Computed values

r2SCAN+D3(BJ) gives ZrTiSe2S2 [#10] (remark: doubtful: the cell and its end members may not have kept one structure) an E_mix (ref. ZrTiS4 and ZrTiSe4, both P2/m) of 11.70 meV per atom.